Calculated properties

r²SCAN+rVV10 gives a surface Ti atom (bonded to 5 N, and to Cl of the adsorbate; 0.1 Å below the adsorbate-free surface's top heavy atom; one of 3 alike) beside reacted SiMeCl3 (split into CH3Cl2Si (on Ti) and Cl (on Ti)) on clean (100) surface of TiN (coverage 0.86 per nm²) (remark: other products may be lower) a d_min(Ti–N) of 2.06 Å, a d_max(Ti–N) of 2.12 Å and a Ti–Cl(ads) bond length of 2.67 Å.